Calculated properties

Crystal & System & Theory & Remark & NQCC C_Q for ¹⁷O [MHz] \\
\hline
a-InGaZnO$_4$ (cooling rate 3 K/ps) & O atom (bonded to 2 Ga and 1 Zn; to 3 Ga and 1 Zn without the defect; 3.03 Å from the defect) at an O vacancy holding one H (charge +1; as H on metal; the missing O was bonded to 2 In and 1 Ga; nearest metals Ga at 1.9 Å, In at 2.0 Å, In at 2.4 Å, Ga at 3.3 Å and Zn at 3.4 Å) & LAK on r²SCAN geometries & such values missed their lab check; a learned potential made the glass & 3.17 \\